GLLB-SC predicts that SnPtS4 (space group P2/m) has a hole mass (harmonic mean over directions) of 0.520 m_e. DFT (LDA) predicts that SnPtS3Se (space group Pm) has a hole mass (harmonic mean over directions) of 0.335 m_e.